Computed values

We ran r2SCAN on diffusion of the N vacancy along the Σ5 (001) twist grain boundary in rock-salt TiN (remark: not checked against measurements) and found that its defect segregation energy with respect to bulk TiN (negative = bound) is -1.10 eV.